At the r2SCAN meta-GGA level, FeCo2B [Pnma] shows a rigidity modulus of 112 GPa and a Young's modulus of 290 GPa.
According to HSE06 hybrid DFT, Sr3Al2N4 [Pnna] has a calculated energy band gap of 3.01 eV.
At the r²SCAN+rVV10 level, Na2Sn2S3 [P-1] (no spin) shows a volume per atom of 25.6 Å3/atom.
At the r2SCAN meta-GGA level, Ti3Mn2Hg [P4/mmm] shows a maximum magnetic moment on an individual atom of 2.89 Bohr magnetons, a net magnetization of 0.00 T, a magnitude of the spin polarisation of the Fermi-level density of states of 0.00 % and a min(E_non-FM) − E_FM of -43 meV per magnetic atom.